Q: What does r2SCAN+SOC give for free carriers (electrons) in Ba3Al2P4 (space group C2/c)?
A: The peak relaxation-time-normalized power factor at room temperature with S at least 100 μV K⁻¹ in absolute value is 8.8 ×10¹⁰ W/(m K² s).

Task: estimate the r2SCAN+SOC result for electrons in AlPSe2S2 (space group P222).
Answer: maximum PF/τ at room temperature 5.7 ×10¹⁰ W/(m K² s), maximum PF/τ at 600 K 13 ×10¹⁰ W/(m K² s) and maximum PF/τ at 900 K 17 ×10¹⁰ W/(m K² s)

Q: What does r2SCAN give for CuAu-ordered copper aluminum disulfide (at 300 K)?
A: The size of cubic forces relative to harmonic forces in per cent for classical thermal motion is 20, the % of heat-carrying phonon scattering from 4ph processes is 16 and the percentage of κ_lat carried by phonon coherences is 1.

Q: What does r2SCAN+rVV10 give for RbMnSb (space group P4/nmm)?
A: The average phonon frequency of the Rb atoms is 78 cm-1, the average phonon frequency of the Mn atoms is 145 cm-1 and the average phonon frequency of the Sb atoms is 105 cm-1.

Q: What does HSE06+SOC give for holes in CaCd2As2 (space group P-3m1)?
A: The thermopower at 900 K for a doping level of 1e+18 cm⁻³ is 585 μV K⁻¹, the thermopower at 900 K for a doping level of 1e+19 cm⁻³ is 414 μV K⁻¹, the thermopower at 900 K for a doping level of 1e+20 cm⁻³ is 226 μV K⁻¹ and the thermopower at 900 K for a doping level of 1e+21 cm⁻³ is 88 μV K⁻¹.

Q: What does r2SCAN+SOC give for free carriers (electrons) in RhSnSbO6 (space group P42nm)?
A: The thermopower at room temperature for a doping level of 1e+18 cm⁻³ is -436 μV K⁻¹, the thermopower at room temperature for a doping level of 1e+19 cm⁻³ is -250 μV K⁻¹, the thermopower at room temperature for a doping level of 1e+20 cm⁻³ is -106 μV K⁻¹ and the thermopower at room temperature for a doping level of 1e+21 cm⁻³ is -46 μV K⁻¹.

Task: estimate the r2SCAN+rVV10 result for Ba3AlAs3 (space group Cmce).
Answer: F_vib(50 K) 23 meV per atom, F_vib(100 K) 16 meV per atom, F_vib(200 K) -11 meV per atom, F_vib(298 K) -49 meV per atom, F_vib(600 K) -209 meV per atom and F_vib(1000 K) -481 meV per atom

Task: estimate the HSE06+SOC result for holes in SrB2S4 (space group P21/c).
Answer: maximum PF/τ at room temperature 15 ×10¹⁰ W/(m K² s), maximum PF/τ at 600 K 20 ×10¹⁰ W/(m K² s) and maximum PF/τ at 900 K 21 ×10¹⁰ W/(m K² s)

Q: What does r2SCAN give for NaSr3PdO6 (space group R-3c)?
A: The one-dimensional rms displacement of Na atoms at 0 K is 0.060 angstrom, the one-dimensional rms displacement of Sr atoms at 0 K is 0.039 angstrom, the one-dimensional rms displacement of Pd atoms at 0 K is 0.030 angstrom and the one-dimensional rms displacement of O atoms at 0 K is 0.058 angstrom.

Task: estimate the r2SCAN result for TlNbB2O6 (space group Pna21).
Answer: mean on-site force constant Φii of Tl 24 N/m, mean on-site force constant Φii of Nb 574 N/m, mean on-site force constant Φii of B 628 N/m and mean on-site force constant Φii of O 347 N/m

Q: What does r2SCAN and r2SCAN+rVV10 give for TeS (space group P1)?
A: The static k value is 15.8.

Task: estimate the r2SCAN+SOC result for free carriers (electrons) in Rb2Zn3S4 (space group Ibam).
Answer: thermopower at room temperature for a doping level of 1e+18 cm⁻³ -327 μV K⁻¹, thermopower at room temperature for a doping level of 1e+19 cm⁻³ -147 μV K⁻¹ and thermopower at room temperature for a doping level of 1e+20 cm⁻³ -39 μV K⁻¹

Task: estimate the r2SCAN+SOC result for Sc4O4Se3 (space group Amm2) (remark: The undoped crystal's own electrons and holes change the coefficient by 10 μV/K or more up to 10¹⁸ per cm³ at 900 K, and the second set's often at heavier doping and lower temperature too. Those values hang on the gap, and on giving electrons and holes the same relaxation time. r2SCAN usually makes a gap too narrow. HSE06 gives these bands a gap of 1.39 eV).
Answer: intrinsic carrier concentration ni at T = 600 K 1.3e+16 cm^-3 and intrinsic carrier concentration ni at T = 900 K 4.7e+17 cm^-3

Q: What does r2SCAN give for FeAsP (space group P21/c) (at 300 K)?
A: The 50% quantile of the κL-weighted phonon frequency distribution for a 100 nm grain size is 137 cm-1 and the 90% quantile of the κL-weighted phonon frequency distribution for a 100 nm grain size is 271 cm-1.

Q: What does HSE06+SOC give for free carriers (electrons) in Ca2MgTeO6 (space group P21/c)?
A: The thermopower at room temperature for a doping level of 1e+18 cm⁻³ is -412 μV K⁻¹, the thermopower at room temperature for a doping level of 1e+19 cm⁻³ is -221 μV K⁻¹ and the thermopower at room temperature for a doping level of 1e+20 cm⁻³ is -73 μV K⁻¹.

Task: estimate the r2SCAN result for antimony sulfate (space group R-3c) (remark: has imaginary modes).
Answer: most negative phonon frequency -31 cm-1, max. phonon frequency 1310 cm-1 and maximum longitudinal phonon frequency at the Gamma point 1310 cm-1